Calculated properties

Q: What does rev-vdW-DF2 give for Li$_{2}$Ag$_{2}$TiS$_{4}$ (space group I-42m, No. 121)?
A: The formation energy is -1.02 eV per atom.

Task: estimate the rSCAN result for K$_{2}$InGaH$_{4}$ (space group Amm2, No. 38).
Answer: volume 19.8 Å³ per atom